First-principles data

r2SCAN+rVV10 predicts that AlGe₂Bi (I4̄2d, No. 122) has a compression modulus of 55 GPa.
DFT (r2SCAN) gives Sc5Ga2O2 (Imma) a G-modulus of 47 GPa and an elastic modulus (E) of 121 GPa.
hybrid DFT (HSE06) predicts that Sc₄V₂O₉ (P3̄c1, No. 165) has a calculated E_g (direct) of 2.62 eV.
r2SCAN+rVV10 predicts that SmNbO4 (C2/c) has an atomic volume of 13 A^3/atom.
DFT (r2SCAN) predicts that a dilute Sr solute in Zr5BN4 (I4/m) has a ΔH_sol(Sr) of 2.78 eV, a heat of solution of strontium at its solubility limit of 2.78 eV and a Sr impurity relaxation volume Ω_rel of 8.8 Å³.
r2SCAN+U gives the (111̄) face of Mn₁₆GeSi₁₅O₄₈ (P1, No. 1) an E_surf of 0.9 J m⁻².
r2SCAN+rVV10 predicts that Y₂BiO (P4/nmm, No. 129) has an enthalpy of formation of -2.2 eV/atom.
DFT (r2SCAN) gives the (101̄3) face of La₃Bi₂S (P3̄m1, No. 164) an electron work function of 3.0 eV.
DFT (r2SCAN) predicts that Ti₂Si₃ (Immm, No. 71) has an enthalpy of formation of -0.5 eV/atom.
an optimally tuned hybrid (PBE-based) predicts that CaNd₂Te₄ (I4̄2d, No. 122) (remark: 4f levels left out) has a calculated E_g,dir − E_g,fund (OT hybrid functional) of 0.04 eV, a tuned amount of Fock exchange in the short range of 31.6 % and a Wannier spread Ω of the orbital used for tuning of 3.87 Å².
DFT (r2SCAN) predicts that ErCuSi (P6₃/mmc, No. 194) (remark: 4f moments left out) has a net spin moment of 0.0 μB per atom.
r2SCAN+rVV10 gives CdAs₂O₆ (cadmium metaarsenate) (P3̄1m, No. 162) an electron DOS mass of 0.29 m_e, a valence-band DOS effective mass of 7.30 m_e, a smallest vertical gap to the next band up among states near the conduction band edge of 2.86 eV, a smallest principal value of the conduction-band effective mass tensor of 0.28 m_e, an effective electron mass m_n* in the direction of largest mass of 0.34 m_e and a magnitude of the exchange splitting of the conduction band edge of 0.00 eV.
hybrid DFT (HSE06) predicts that SiC₆P₂H₁₈Cl₄ (P2₁/c, No. 14) has a calculated electronic band gap of 5.5 eV.
DFT (r2SCAN) predicts that MgZn₃Te₄ (I4̄2m, No. 121) has an enthalpy of formation of -0.7 eV/atom.
r2SCAN, without spin-orbit coupling, over all directions predicts that MgBeSi₂P₄ (I4̄, No. 82) has an average electron effective mass of 0.39 m_e.
hybrid DFT (HSE06) predicts that RbNaO (P4/nmm, No. 129) has a calculated E_g (direct) of 3.94 eV.
DFT (r2SCAN) gives TiPt₈ (I4/mmm, No. 139) an elongation of the equilibrium crystal shape of 1.11, a flatness of the crystal's equilibrium form of 1, a fraction of the Wulff shape covered by the predominant {hkl} family of 51 %, a mean specific surface energy of the Wulff polyhedron of 1.938 J m⁻², a formation energy of a 5-nanometer particle of -0.253 eV/atom and a sphericity of the Wulff shape of 0.94.
hybrid DFT (HSE06) gives β-hafnium nitride iodide a calculated electronic band gap of 1.7 eV.
DFT (r2SCAN) gives the (11-1) surface of HfZrO4 (P21/c) a depth of the conduction band minimum below the vacuum level in semilocal DFT of 3.34 eV and a semilocal ionization energy of 7.67 eV.
the study of a defect (r2SCAN, against HSE06's band edges) gives a B-for-Si substitution in MgCdSi₂As₄ (I4̄, No. 82) a ΔH_f of the defect at E_F = E_VBM + E_g/2 in its most favorable growth limit of 1.00 eV.
r2SCANh predicts that NiAu8Sc7S16 (C2/m) has a ρ_calc of 5.76 g/cm3 and an E_hull (compound itself excluded from the hull) of 50 meV per atom.
hybrid DFT (HSE06) predicts that Cu₂InGaS₄ (I4̄, No. 82) has a calculated E_g (direct) of 1.67 eV and a calculated band gap in the presence of spin-orbit coupling of 1.66 eV.
DD-RSH-CAM with spin-orbit coupling predicts that La₂MgO₂Se₂ (P4̄m2, No. 115) has a calculated electronic band gap of 4.1 eV.
r2SCAN+rVV10 predicts that the (114) surface of MgSiSb2 (I-42d) has an E_surf of 0.7 J m⁻².